crystal & symmetry & functional & result \\
\hline
CaFeO2 & P-421m & r2SCAN+U & 3d-projected electron count per Fe site in the occupied bands 6.1; iron 3d band centre (filled states only, valence band top at zero) -3.56 eV; 2p-projected electron count per O site in the occupied bands 5.3; oxygen 2p band centre (filled states only, valence band top at zero) -3.03 eV \\
MoUO₄ & Cmmm, no. 65 & r2SCAN+U & 2p-projected electron count per O site in the occupied bands 4.7; oxygen 2p band centre (filled states only, valence band top at zero) -4.06 eV \\
NaCd2ZnF8 & Cmmm & r²SCAN & 4d-projected electron count per Cd site in the occupied bands 9.9; cadmium 4d band centre (filled states only, valence band top at zero) -4.92 eV; 3d-projected electron count per Zn site in the occupied bands 9.7; zinc 3d band centre (filled states only, valence band top at zero) -4.31 eV; 2p-projected electron count per F site in the occupied bands 5.7; fluorine 2p band centre (filled states only, valence band top at zero) -1.91 eV \\
Re₄Hf₉Si & P6₃/mmc, no. 194 & r²SCAN & 5d-projected electron count per Hf site in the occupied bands 3.0; mean energy of the filled hafnium 5d states measured from the Fermi level -2.11 eV; 5d-projected electron count per Re site in the occupied bands 5.9; mean energy of the filled rhenium 5d states measured from the Fermi level -2.84 eV; 3p-projected electron count per Si site in the occupied bands 3.2; mean energy of the filled silicon 3p states measured from the Fermi level -3.26 eV \\